Computed values

Sn2CuAgNi4 [P4/mmm, tetragonal], [100] axis strained uniaxially by +0.5% by DFT-PBE => mean density of states in a window of roughly ±0.2 eV centred on E_F 0.630 states/eV per atom
Fe2Ni2N [P4/mmm], -1.2% biaxial strain in the (001) plane by DFT-PBE => mean density of states in a window of roughly ±0.2 eV centred on E_F 0.866 states/eV per atom, degree of spin polarisation around E_F -64.11 %, largest atomic spin magnetic moment 2.756 Bohr magnetons, strain energy per atom 3.986 meV atom⁻¹, mean in-plane stress σ_∥ (positive = tensile) -5.225 GPa